First-principles data

crystal; system; theory; remark; excess stress per surface in the direction of the 5.04 Å cell edge (positive values tensile) [N/m]; surface excess stress per side of the slab, at right angles to the 5.04 Å cell axis (negative if compressive) [N/m]; per-face excess shear stress magnitude along the 5.04 Å cell vector [N/m]
polar o-phase (Pca21) Hf0.5Zr0.5O2 (001) film with 3 layers of metal ions and vacuum on both sides; bare faces, alternately stacked Hf and Zr planes, polar direction parallel to c; r²SCAN+rVV10; "not checked against measurements; includes the effect of the field from its faces' net charge; it may have no barrier to the lower form; only metastable"; 0.73; -3.03; 0.07
a free-standing (100) film of 4 cation layers cut from cubic (Fm-3m) HfO2; bare; r²SCAN+rVV10; "not checked against measurements; the film left that phase as it relaxed, and what it became depends on the search"; 0.18; 0.17; 5.71